First-principles data

Cl$_4$O$_2$PuRb$_2$ (C2/m), (001) biaxial strain, ε = +1.6% by DFT-PBEsol → longest distance from Pu to its first shell of neighbours 1.748 Å, strain normal to the (001) plane -1.216 %